With rev-vdW-DF2//r2SCAN+rVV10, we obtain for the reaction N-H* + Mo(C6H6)2 → N-Mo(C6H6)(C6H6·H)* on AlN(0001), with NH2 on three in four of the top Al atoms and NH3 on the rest (1.00 nm² cell) (remark: not checked against measurements; a structure isn't fully relaxed; the polar slab has an unscreened field) a reaction energy with the products still adsorbed, referenced to the separated reactants of 1.61 eV.
Calculations on an O atom (of a hydroxyl; neighbours In at 2.17 Å (which has 6 O), In at 2.19 Å (3 O); H at 1.048 Å; 1.05 Å from the defect) at interstitial H (charge -1; as a hydroxyl; nearest metals Ga at 2.2 Å, In at 2.6 Å, In at 2.6 Å, Zn at 2.9 Å and In at 3.4 Å) in amorphous InGaZnO4 (cooled at 270 K/ps) with DFT (r2SCAN) (remark: such values missed their lab check; a learned potential made the glass; it may ionize in a larger cell; metals trap two of the electrons, and in HSE06 such forms are almost never as stable as charge +1) yield a ¹⁷O quadrupolar coupling constant C_Q of 3.46 MHz and an electric field gradient asymmetry parameter of 0.71.
Calculations on Ru interstitial in a-TaC (inserted into the largest voids, then relaxed, average over sites) with DFT (r2SCAN) (remark: this method missed its lab check; a learned potential made the glass; the glass settled further at some sites; other atoms move most in some hops; single hops understate the barrier to diffusion) yield a single-hop diffusion barrier, easiest hop of 1.38 eV and a solution energy at the saddle point of the lowest-barrier hop, relative to bulk Ru of 1.17 eV.
With DFT (r2SCAN), we obtain for a Zn atom (neighbours O at 1.92, 1.97, 1.99 and 2.03 Å; H at 2.02 Å; nearest metal Zn at 2.94 Å; 2.02 Å from the defect) at interstitial H (charge 0; as H on metal; nearest metals Zn at 1.8 Å, Zn at 2.0 Å, In at 2.4 Å, Zn at 2.6 Å and In at 3.0 Å) in amorphous In-Ga-Zn-O (In:Ga:Zn = 1:1:4) (remark: a learned potential made the glass; the structure isn't a minimum in HSE06; the isotropic part lacks core polarization; this form is never the stable one in HSE06) an isotropic value of the ⁶⁷Zn hyperfine A tensor of -23.5 MHz, a smallest-magnitude ⁶⁷Zn A-tensor principal component of -14.7 MHz, a ⁶⁷Zn hyperfine principal value (intermediate in magnitude) of -26.6 MHz and a ⁶⁷Zn hyperfine tensor eigenvalue of greatest magnitude of -29.1 MHz.
With r2SCAN+rVV10, we obtain for the etch step *NbBr4 + *Br → NbBr5(g) (the Nb is an adatom, and takes Br from the terrace) on Nb(110) with 0.8 Br per nm² on its terrace (1.23 nm² cell) (remark: not checked against measurements; its electronic state is in doubt) a reaction energy to the adsorbed product in its lowest form found of 0.94 eV and a product desorption energy, starting from its lowest-energy adsorption mode found of 7.67 eV.
Calculations on an O atom (bonded to 2 In and 2 Zn at 1.95 to 2.32 Å) in amorphous In-Ga-Zn-O (In:Ga:Zn = 4:2:3) (melt-quench model no. 5, without defects) with r2SCAN with semicore states (remark: such values missed their lab check; a learned potential made the glass) yield a ¹⁷O quadrupolar coupling constant C_Q of 1.87 MHz.
Calculations on O interstitial in amorphous Ga-Zn-O (Ga:Zn = 1:5) (peroxo species when q = 0, r(O–Zn) = 2.01, 2.05, 2.08 Å and, for the partner atom, r(O′–Zn) = 2.00, 2.14 Å) with HISS (remark: a learned potential made the glass; not checked against measurements, and a related check on crystals missed; a single hole may be bound too weakly; one site in one model; includes a lasting rearrangement of the glass; a lower form of another sort isn't counted) yield a (1-/2-) CTL below the CBM of 2.35 eV and a (1-/2-) CTL above the VBM of 1.12 eV.
With hybrid DFT (HSE06), we obtain for an O vacancy with added N near the interface of amorphous Al2O3 on amorphous InGa3Zn2O8 (1.2 Å into the amorphous Al2O3 from interface 1) (remark: one site in one model; includes a wider rearrangement of the stack; this method missed its lab check) a +3/+2 trap level above the valence band edge of amorphous InGa3Zn2O8 of 1.17 eV.
Calculations on gaseous MoCl4(NEtMe) (name: tetrachloro(ethylmethylamido)molybdenum) with B2GP-PLYP-D3(BJ)//ωB97X-D3(BJ) (remark: not checked against measurements; the ion is at best metastable) yield a first adiabatic ionization energy of 7.89 eV.
With rev-vdW-DF2, we obtain for *C2H2 → *CHC + *H on the Co/Si-terminated CoSi(100) facet a TS C···H distance (bond cleavage) of 1.78 Å, an abs(ν_imag) at the TS, rigid slab of 605 cm-1, a net QTAIM charge on the adsorbate in the transition state of -1.59 e and a zero-point energy contribution to the forward activation barrier of -0.15 eV.
Calculations on the gas-phase reaction HfCl4(AsH3) → HfCl4 + AsH3 with r2SCAN-D4//PBE0-D3(BJ) (remark: not checked against measurements) yield a bond dissociation enthalpy at 298 K of 24.5 kJ/mol.
With optB88-vdW//rev-vdW-DF2, we obtain for SiF4 adsorbed on the Si-terminated (112) surface of tetragonal MoSi2 (remark: the same calculation in rev-vdW-DF2 missed its lab check on binding energies) a harmonic free energy of adsorption at 10 Pa and 200 °C of 0.78 eV, a harmonic free energy of adsorption at 10 Pa and 300 °C of 0.99 eV and a harmonic free energy of adsorption at 10 Pa and 400 °C of 1.20 eV.
Calculations on one Ga-for-Si substitution 1.9 Å deep in NbSi2(10-12) with Si termination with r2SCAN+rVV10 on rescaled rev-vdW-DF2 geometries (remark: the same calculation in rev-vdW-DF2 missed its lab check on pure metals) yield a ΔE_sub (Ga from GaH3(g) − 3/2 H2(g), Si to Si(s)) of -0.83 eV and an energy of segregation from the corresponding site 4.1 Å deep to this site (negative if favorable) of 0.22 eV.
Calculations on the aqueous cleavage of the Si-O bond of SiH-O at a corner of the cage Si4O6, whose other corners bear H (a cluster model of hydrogen silsesquioxane) by HF with H3O⁺ (3 additional explicit water molecules, 1 M preassociated etchant, associative pathway) with PBE0-D3(BJ)/SMD//B3LYP-D4 (remark: this method missed its lab check; in ωB97M-V/SMD it lies below a neighboring minimum, so is no barrier from that side) yield a G(TS2) − ΣG(isolated reactants) for Si–O bond breaking with 2 H transfers at 25 °C of 32.8 kJ/mol.
Calculations on cubic C [Fd-3m] (sheared along [11-2] on (111) with all other stress components relaxed to a constant 2 GPa hydrostatic tension, stress and strain in excess of their hydrostatic values) with DFT (r2SCAN) yield a strain along the plane normal under 1.4% shear of 0.0 %, a strain along the plane normal under 3.5% shear of 0.1 %, a strain along the plane normal under 7% shear of 0.2 %, a strain along the plane normal under 10.5% shear of 0.5 %, a strain along the plane normal under 14% shear of 0.8 % and a strain along the plane normal under 17.5% shear of 1.1 %.
Calculations on substitutional yttrium on the silicon site (Y_Si) in alpha-quartz SiO2 [P3221] (M_tot = 2 μ_B at q = +1, M_tot = 1 μ_B at q = 0) with DD-r2SCAN (remark: it has rearranged away from the named sites; the same atoms are lower as another defect; such barriers missed their lab check, and real ones can be far lower) yield a Marcus barrier for hole capture in charge state 0 of 0.13 eV.
Calculations on Si DB with Si_2O backbonding near the interface of HfO2/SiO2/Si(001) (0.5 Å into the Si from interface 4, the lower (001) face of Si against SiO2, Fermi level at the VBM of Si, against H2 molecules) with hybrid DFT (HSE06) (remark: one site in one model; not checked against measurements) yield a formation energy in charge state +1, referenced to the H-passivated site of 1.13 eV, a formation energy in charge state 0, referenced to the H-passivated site of 1.37 eV and a formation energy in charge state -1, referenced to the H-passivated site of 2.47 eV.
With LAK on r2SCAN geometries, we obtain for a Ga atom (neighbours O at 1.92, 1.92, 1.94, 1.95 and 1.97 Å; nearest metal Ga at 2.84 Å; 4.21 Å from the defect) at an O vacancy (charge +1; the missing O was bonded to 1 Ga and 3 Zn; nearest metals Ga at 1.6 Å, Zn at 2.0 Å, Zn at 2.0 Å, Zn at 2.6 Å and Zn at 3.5 Å) in amorphous In-Ga-Zn-O (In:Ga:Zn = 1:3:6) (remark: a learned potential made the glass; this form is never the stable one in HSE06) a l = 0 component of the spin population in the atom's PAW augmentation sphere of 0.002 electrons, a p contribution to the atom's net spin in its projector augmented-wave (PAW) sphere of 0.003 electrons and a net spin of d character in the atom's projector augmented-wave sphere of 0.002 electrons.
With LAK ΔSCF on r2SCAN geometries, we obtain for the metal atom (of those within 4 Å) whose 1s level changes most at an O vacancy (charge +2) in amorphous In-Ga-Zn-O (In:Ga:Zn = 3:1:1) (remark: not checked against measurements; a learned potential made the glass; some sites include a lasting rearrangement of the glass) a site-to-site variation (1σ) in the Zn 2p core-level shift across the 5 sites where the atom in question is Zn of 0.22 eV.
Calculations on the gas-phase dissociative electron attachment e⁻ + MoO2EtCl → MoO2Cl⁻ + C2H5 with r2SCAN-D4//ωB97X-D3(BJ) (remark: not checked against measurements; a ground state's spin is unsure) yield a minimum energy thermochemically required for the reaction at 0 K of 0.44 eV.
With rev-vdW-DF2//r2SCAN+rVV10, we obtain for isopropoxodimethylaluminium adsorbed on OH-terminated amorphous HfO2 (6.7 OH nm⁻²) (1.19 nm² periodic slab model) (remark: not checked against measurements; includes a rearrangement of the surface; one patch of a glass that a learned potential made) an adsorption energy for molecular (undissociated) adsorption, negative if favourable of -2.30 eV.
With PBE0-D3(BJ)//ωB97X-D3(BJ), we obtain for the gas-phase dissociative ionization e⁻ + Si(NH2)(NMe2)3 → Si(NH2)(NMe2)2⁺ + NMe2 + 2 e⁻ (remark: not checked against measurements) a minimum energy thermochemically required for the reaction at 0 K of 9.09 eV.
With a collision-limit estimate on PBE0-D3(BJ), we obtain for the gas-phase reaction IrCp(CO)(N2) → IrCp(CO) + N2 (remark: not checked against measurements; a ground state's spin is unsure) a log10 of an upper bound on the high-pressure rate constant in s⁻¹ at 200 °C of 2.4, a log10 of an upper bound on the high-pressure rate constant in s⁻¹ at 300 °C of 5.1 and a log10 of an upper bound on the high-pressure rate constant in s⁻¹ at 400 °C of 7.0.
With ωB97M(2) with measured sublimation enthalpies, we obtain for the reaction Ru(acac)3(g) + 3/2 H2(g) → Ru(s) + 6 C2H4(g) + 3 CO2(g) (acac: acetylacetonate) (remark: the same calculation in ωB97M-V missed its lab check) a ΔH_298K for the reaction of 2.34 eV.
Calculations on the transition state of the gas-phase reaction Hf(CH3O)3Cp + SiH(NH2)3 → HfH(CH3O)2Cp + Si(NH2)3(OCH3) (singlet path; second reactant: a molecular model of a hydride on nitride; surface modeled: silicon nitride) with ωB97X-D3(BJ) (remark: another of the model's groups binds in the highest saddle, which may lie too low) yield an imaginary frequency ν‡ (absolute value) of 86 cm-1, a Hf–Si distance for the extra bond between the two reactants of 2.86 Å, a bond order (Mayer) of the additional Hf···Si bonding interaction between the reactants of 0.23, a Hf–N distance for the extra bond between the two reactants of 2.37 Å, a bond order (Mayer) of the additional Hf···N bonding interaction between the reactants of 0.43 and a q_Hirshfeld (first reactant fragment) of -0.03 e.
With HSE06 on r2SCAN+rVV10 geometries, we obtain for N substituting for O at the 180° domain wall on (010) in ferroelectric orthorhombic (Pca2_1) Hf0.5Zr0.5O2 (with the tetragonal pattern kept and the polar layers in register, cations ordered in planes that alternate along c, at +1% biaxial strain across the polar axis, charge -1, defect at (0.25, 0.75, 0.25) of the non-polar parent's cell, 3-fold O site, one defect per 53 Å² of wall, wall moving with oxygen staying in its cation tetrahedron) (remark: not checked against measurements) an intrinsic domain-wall motion barrier (no defect) for the same wall area of 0.206 eV.
Calculations on interstitial hydrogen (H_i) in 2H-WS2 [P63/mmc] with DD-RSH-CAM (remark: a charge may not be stable; not checked against measurements) yield a (1+/0) CTL above the VBM of 1.02 eV, a (1+/0) CTL below the CBM of 0.60 eV, a (0/1-) CTL above the VBM of 1.18 eV and a (0/1-) CTL below the CBM of 0.44 eV.
With PBE0-D3(BJ)/SMD//B3LYP-D4, we obtain for Si–C bond hydrolysis of the low-k SiCOH model cluster Si(OH)3-CH3 in liquid water (model with 3 extra explicit waters, reacting associatively in pure water) (remark: this method missed its lab check) a G_rel of the reactant complex (RC) at 25 °C, with the infinitely separated reactants set to zero of 10.0 kJ/mol, a G(adduct intermediate) − G(separated reactants) at 25 °C of 109.6 kJ/mol, a G_rel(TS2) at 25 °C (Si–C bond rupture and H transfer, separated reactants = 0) of 201.1 kJ/mol and a Gibbs free energy of the product complex relative to the separated reactants at 25 °C of -71.3 kJ/mol.
Calculations on the loss of one F atom from adsorbed PF3 to the Rh(211) surface, leaving PF2* and F* with RPBE//rev-vdW-DF2 yield an E_TS − E_IS, with the adsorbed reactant as initial state of 1.04 eV and an apparent activation energy relative to the gas-phase reactant of -0.32 eV.
With HSE06 on r2SCAN geometries, we obtain for a Ga atom (with a share of the trapped electrons; neighbours O at 1.82, 1.89 and 1.90 Å; nearest metal Zn at 2.41 Å; 2.09 Å from the defect) at an O vacancy holding one H (charge -1; as H on metal; the missing O was bonded to 2 Ga and 2 Zn; nearest metals Zn at 1.9 Å, Ga at 2.1 Å, Ga at 2.1 Å, Zn at 2.2 Å and Zn at 3.2 Å) in amorphous oxide of Ga and Zn in the atomic ratio 1:1 (remark: such values missed their lab check; a learned potential made the glass; metals trap two of the electrons, and in HSE06 such forms are almost never as stable as charge +1; the sign means little, as η is near 1) a ⁷¹Ga NMR quadrupolar coupling parameter C_Q of -16.7 MHz and an electric field gradient asymmetry parameter of 0.89.
With RPBE on rescaled r2SCAN geometries, we obtain for a free-standing wire, 1.09 nm across and running along [111], of cubic PtAl [P213] (54-atom Al27Pt27 repeat unit, axial transport at 300 K) (remark: not checked against measurements; partly reconstructed from the ideal cut; the k-mesh may miscount a channel) a ballistic Landauer conductance at μ − E_F = -0.2 eV of 2.21 G₀, a ballistic Landauer conductance at μ − E_F = -0.1 eV of 2.40 G₀, a ballistic Landauer conductance at μ − E_F = +0.1 eV of 2.39 G₀ and a ballistic Landauer conductance at μ − E_F = +0.2 eV of 2.74 G₀.
With LAK on r2SCAN geometries, we obtain for an In atom (bonded to 6 O; 2.62 Å from the defect) at interstitial H (charge -1; as a hydroxyl; nearest metals Zn at 2.4 Å, Zn at 2.5 Å, In at 2.6 Å, In at 2.6 Å and In at 2.7 Å) in amorphous In-Ga-Zn oxide (In:Ga:Zn = 2:1:3) (remark: such values missed their lab check, which had only other elements; a learned potential made the glass; metals trap two of the electrons, and in HSE06 such forms are almost never as stable as charge +1; includes a lasting rearrangement of the glass) an indium-115 quadrupolar coupling C_Q of 117 MHz.